r2SCAN+rVV10 predicts that trigonal Ti2HgB2F2 (P-3m1) has a volume per atom of 12.6 Å³ per atom.
DD-r2SCANH with spin-orbit coupling gives rhombohedral Ca2YNbO6 (R3) a calculated energy band gap of 6.86 eV.
DFT (r2SCAN) predicts that trigonal Co2BeSi2 (P-3m1) has a calculated density of 5.59 g/cm³, a decomposition energy (negative if stable) of 33 meV per atom, a cohesive energy Ec of 4.91 eV/atom and a density of states at the Fermi energy of 0.46 per eV per atom.
DFT (r2SCAN) predicts that rhombohedral NaHoS2 (R-3m) has a calculated density of 4.70 g/cm³ and a decomposition energy (negative if stable) of -167 meV per atom.
hybrid DFT (HSE06) predicts that triclinic Nb2I6Cl (P-1) has a calculated energy band gap of 0.59 eV.
DFT (r2SCAN) gives matlockite-type SrIF a high-frequency dielectric constant ε∞ (r2SCAN) of 3.09.
GW (G0W0 from r2SCAN) gives rhombohedral LiInSe2 (R-3m) a calculated energy band gap of 1.96 eV. In experiments on LiInSe2 (orthorhombic, Pna21), the band gap is 2.86 eV (direct).
DFT (r2SCAN) gives RuAs2 (Fm-3m) a ΔEf of -0.09 eV/atom.
r2SCAN+U gives hexagonal Zn2Fe2O5 (P63/mmc) a maximum local moment m_max of 3.67 μ_B, a saturation magnetisation μ_0M_s of 0.00 T and a magnetic energy difference ΔE = E_other − EFM (lowest-energy other order) of -149 meV per magnetic atom.
DFT (PBE) predicts that monoclinic Tm2BeSiO6 (P21/c) (remark: 4f levels left out) has a calculated energy band gap of 6.10 eV.
r2SCAN+U gives triclinic Mn2CrWO6 (P1) a net magnetic moment μ of 0.60 μB/atom.
PBEsol against the same mixture gives triclinic Hf7O8N4 (P1) (compare: mixture) an energy above the competing phase assemblage at the GGA-PBEsol level of 30 meV per atom.
DFT (r2SCAN) predicts that monoclinic LiIO4 (P21/c) has a net magnetic moment μ of 0.00 μB/atom.
hybrid DFT (HSE06) predicts that MnNi3N (Pmmm) has a calculated energy band gap of 0.00 eV.
DFT (PBE) predicts that scheelite-type LiGdF4 has a net magnetic moment μ of 0.00 μB/atom.
hybrid DFT (HSE06) predicts that β-YSF has a calculated energy band gap of 3.59 eV.